Calculated properties

binary-encounter-Bethe (BEB) theory on G0W0 levels//ωB97X-D3(BJ) predicts that gaseous Si(SH)2 (name: bis(sulfanyl)silicon) (remark: not checked against measurements) has a total electron-impact ionization cross section at 10 eV of 0.205 Å², a total electron-impact ionization cross section at 12 eV of 1.18 Å², a total electron-impact ionization cross section at 15 eV of 3.21 Å², a total electron-impact ionization cross section at 20 eV of 6.36 Å², a total electron-impact ionization cross section at 30 eV of 10.1 Å² and a total electron-impact ionization cross section at 50 eV of 12.3 Å². r2SCAN gives an O atom (bonded to 1 In and 2 Ga at 1.85 to 2.21 Å) in a-InGaO (In:Ga = 1:2) (defect-free, quenched sample 8) (remark: such values missed their lab check; a learned potential made the glass) a quadrupole coupling C_Q of ¹⁷O of 4.90 MHz and a field-gradient asymmetry η of 0.48. ωB97M-V/C-PCM//B3LYP-D4 predicts that the aqueous cleavage of the Sc-O bond of Sc(OH)F(H2O)-OSc(OH)2(H2O) (a cluster model of Sc2O3) by water (3 further explicit waters, in pure water, hydrolysis) (remark: this method missed its lab check; the change with temperature is unreliable; the metal has fewer neighbors than in many solids, so may react far more easily than its film; the metal may hold too few waters; ωB97M-V's barriers on metals are below measured ones; forms with a further bridge, which can be much lower, were left out) has a log10 of the Eyring rate per bond in s⁻¹ (80 °C, in pure water) of 6.5 and a log10 of the Eyring rate per bond in s⁻¹ (160 °C, in pure water) of 7.5. PBEsol gives the band of the O-H stretch of OH bonded to two Hf (2 modes per cell) at the reacting site after the step O-H* + O-HfCl3* → (O)2HfCl2* + HCl (earlier: HfCl4 binds at O-H and loses Cl as HCl; one surface proton had also moved) on hydroxylated (001) face of monoclinic-phase HfO2 with bridge-bonded OH at an areal density of 7.6 nm⁻² (1.1 nm² cell) (remark: the product may have lower forms) a mean length of the stretching bonds of 0.971 Å. r2SCAN predicts that Cd diffusing by the vacancy mechanism in Au (Fm-3m) (on Au's site, paired with a vacancy of Au) (remark: this method missed its lab check on differences between solutes) has an activation energy of diffusion with equilibrium vacancies of 0.87 eV and an activation energy of diffusion at a fixed vacancy concentration of 0.44 eV. rev-vdW-DF2 predicts that Al(CH3CH(CH2)CH3)(MeCp) adsorbed on Al-terminated D023-ZrAl3(110) (remark: some starts fell apart, so it may be short-lived) has a net Bader charge on the adsorbate of -0.47 e, a work function change on adsorption (one adsorbate per 2.45 nm²) of -0.26 eV and a highest harmonic wavenumber of the adsorbate of 3120 cm-1. r2SCAN on r2SCAN+rVV10 geometries predicts that an N atom (bonded to 2 C and Sb, and to Cu of the surface; one of 2 alike) of intact adsorbed Sb(NMe2)3 on clean Cu(111) (coverage 1.14 per nm²) has a Bader charge of N (ground state) of -1.18 e, a Bader charge of N (with the core hole, counting its charge) of -1.18 e and an adsorbate's gain of Bader electrons with the core hole (which overstates the charge transfer) of 0.71. rev-vdW-DF2 predicts that BH3 adsorbed on the (211) face of iridium with an existing adlayer of 1.6 acac/nm² (1.82 nm² cell, acac: acetylacetonate) (remark: a bond is so stretched that an adsorbate may be little more than its pieces; an adsorbed state may be short-lived; the layer has a lower arrangement that the search missed; the search may have missed a lower arrangement of the layer) has a net Bader charge on the adsorbate of -0.09 e, a work function change on adsorption of 0.03 eV and a highest harmonic wavenumber of the adsorbate of 2413 cm-1. r2SCAN molecular dynamics predicts that a recoiling Sb atom in GaSb (F-43m) (bonded to 4 Ga, 144-atom cell at 0 K, kicked about 3° off [-1-1-1], 3° from pointing at a bonded neighbour, on a line that passes 0.1 Å from the Ga atom 2.6 Å ahead) has a farthest excursion of the struck atom (after a recoil of 6.91 eV) of 1.64 Å, a farthest excursion of the struck atom (after a recoil of 7.57 eV) of 0.98 Å and a farthest excursion of the struck atom (after a recoil of 8.29 eV) of 1.01 Å. HSE06 on r2SCAN geometries gives a Zn atom (bonded to 4 O at 1.90 to 2.08 Å) in a-GaZnO (Ga:Zn = 1:2) (defect-free, quenched sample 6) (remark: such values missed their lab check; a learned potential made the glass) a quadrupole coupling C_Q of ⁶⁷Zn of 23.9 MHz. r2SCAN+rVV10 predicts that Sr-doped polar orthorhombic Hf0.5Zr0.5O2 (Pca2₁) with Sr on 6.25% of cation sites and charge-compensating vacancies on 3.12% of O sites (clamped to the polar phase's (001) plane at +2% biaxial strain, in its own lowest orientation, one quasi-random Hf15Zr15Sr2O62 cell) has a volume per cation site of 34.58 Å³ and a mean in-plane stress (positive if tensile) of 4.5 GPa. rev-vdW-DF2 predicts that RhF6 on Rh(111) with 7.9 preadsorbed CO per nm² (1.01 nm² cell) has a net Bader charge on the adsorbate of -1.23 e, a work function change on adsorption of 0.74 eV and a highest harmonic wavenumber of the adsorbate of 635 cm-1. PBE0-D3(BJ) on r2SCAN+rVV10 geometries predicts that the reaction Si-O + H2S → Si-SH + H-O of one molecule with one Si-O bond in amorphous organosilicate dielectric (SiCOH) containing one -CH3 group per silicon atom (simulated as Si22C22O33H66) (at one 1.62 Å bond picked as typical, with the attacked Si bonded to 3 O and 1 C, and the leaving O to 2 Si at an angle of 148° to the bond) (remark: the glass is a bond-switching model) has a calculated gap of the cell at Γ (before the molecule comes) of 7.65 eV, a calculated gap of the cell at Γ (with the molecule beside it, before it reacts) of 6.70 eV, a calculated gap of the cell at Γ (at the transition state) of 5.88 eV and a calculated gap of the cell at Γ (in the product) of 6.76 eV. r2SCAN+rVV10//rev-vdW-DF2 gives the reaction SiH3Cl* → SiH2Cl* + H* on Si-terminated tetragonal WSi2(112) precovered with 16.9 F per nm² (1.24 nm² cell) (remark: the same calculation in rev-vdW-DF2 missed its lab check on clean surfaces' barriers; the surface itself rearranges; the layer has a lower arrangement that the search missed; the barrier may be too high, as the path starts above the reactants' lowest state; the layer rearranges into a higher form than its reference, and a lower one may exist; may include a further rebuilding of the surface) an activation barrier from the adsorbed reactant of 2.43 eV. DD-RSH-CAM gives the point defect O_i in Al1 Ga1 Sb2 (P-4m2) (an ordered alloy) (remark: a lower state may be missing; spin-orbit coupling matters here, and is left out; this method missed its lab check) a transition level above valence band (0/-2) of 0.73 eV and a transition level below conduction band (0/-2) of 0.43 eV. G0W0@ωB97X-D3(BJ)//ωB97X-D3(BJ) predicts that gaseous GaBr3(CO) (name: tribromo(carbonyl)gallium) (remark: not checked against measurements) has a binding energy of occupied level 2 (counted from the highest, with levels of like energy grouped) of 11.0 eV, a binding energy of occupied level 3 (counted from the highest, with levels of like energy grouped) of 11.3 eV, a binding energy of occupied level 4 (counted from the highest, with levels of like energy grouped) of 12.5 eV, a binding energy of occupied level 5 (counted from the highest, with levels of like energy grouped) of 14.4 eV, a binding energy of occupied level 6 (counted from the highest, with levels of like energy grouped) of 17.3 eV and a binding energy of occupied level 7 (counted from the highest, with levels of like energy grouped) of 18.4 eV. rev-vdW-DF2 gives the reaction Co(iPr-dad)2* → Co(iPr-dad)* + iPr-dad* on Si-terminated CoSi2(111) precovered with 16.1 Si per nm² (1.49 nm² cell, iPr-dad: 1,4-diisopropyl-1,4-diazabutadiene) (remark: this method missed its lab check on clean surfaces' barriers; the surface itself rearranges; only an estimate, as no saddle converged; it binds differently on the clean surface) an energy of the transition state less that on the clean surface, both relative to the gas of 0.87 eV. RPBE//rev-vdW-DF2 predicts that SiH3Cl on Co/Si-terminated CoSi(100) + 1.3 iPr-amd/nm² precoverage (1.56 nm² cell, iPr-amd: N,N'-diisopropylacetamidinate) (remark: the same calculation in rev-vdW-DF2 missed its lab check on clean surfaces; it may split as it lands) has an adsorption energy (negative if bound) of -0.42 eV. r2SCAN ΔSCF gives an In atom (neighbours O at 2.06, 2.08, 2.15, 2.18 and 2.23 Å; nearest metal Ga at 3.06 Å; 2.29 Å from the defect) at an O vacancy (charge +2; the missing O was bonded to 1 In and 2 Ga; nearest metals Ga at 2.1 Å, In at 2.3 Å, Ga at 3.1 Å, Ga at 3.5 Å and In at 3.6 Å) in a-InGaO (In:Ga = 1:5) (remark: not checked against measurements; a learned potential made the glass; without the cell's charged background, about 0.2 eV higher per unit of positive charge) a core-level In 3d binding-energy shift (relative to its element's mean in the defect-free film) of 0.64 eV. optB88-vdW//rev-vdW-DF2 gives the reaction 3/2 [RhCl(CO)2]2(g) + 8 SiH2I2(g) → Rh3Si4(s) + 4 SiI4(g) + 6 CO(g) + 13/2 H2(g) + 3 HCl(g) (remark: this method missed its lab check, putting depositions too far uphill) an electronic reaction energy of 0.02 eV, a reaction free energy with each gas at 1 bar (200 °C) of -5.76 eV, a reaction free energy with each gas at 1 bar (300 °C) of -6.85 eV and a reaction free energy with each gas at 1 bar (400 °C) of -7.93 eV. HSE06 on r2SCAN geometries gives an O atom (bonded to 2 In and 1 Ga; to 2 In, 1 Ga and 1 Zn without the defect; 3.22 Å from the defect) at an O vacancy with one H 4.6 Å away (charge +1; as H on metal; the missing O was bonded to 1 In and 3 Zn; the metals nearest to the vacant site are Zn at 1.9 Å, Zn at 2.3 Å, In at 2.6 Å, Zn at 2.9 Å and Ga at 3.2 Å) in a-InGaZnO4 (cooling rate 270 K/ps) (remark: such values missed their lab check; a learned potential made the glass; includes a lasting rearrangement of the glass) a quadrupole coupling C_Q of ¹⁷O of 2.65 MHz. HISS predicts that the point defect Se_O in bixbyite In2O3 (net spin 0 μB at charge +4 and 1 μB at charge +3) (remark: it has rearranged away from the named sites; one charge is never the lowest (negative U); this method missed its lab check) has a transition level above valence band (+4/+3) of 2.60 eV and a transition level below conduction band (+4/+3) of 0.94 eV. CCSD(T)//ωB97X-D3(BJ) gives the gas-phase dissociation Ru(allyl)Br(CO) → RuBr(CO) + allyl (remark: not checked against measurements; a large triples correction; a ground state's spin is unsure) a bond dissociation energy at 0 K of 3.50 eV. TASK predicts that carbon substituting for oxygen together with added hydrogen near the amorphous Al2O3/amorphous In3GaZn2O8 interface (2.3 Å into the amorphous In3GaZn2O8 from interface 1) (remark: one site in one model; the glass itself may hold the carrier; the passivant doesn't stay bonded at the defect; includes a wider rearrangement of the stack; an unsure charge correction; its depth differs with its charge; the same calculation in HSE06 missed its lab check) has a transition level above valence band of amorphous In3GaZn2O8 (+7/+5) of 1.49 eV.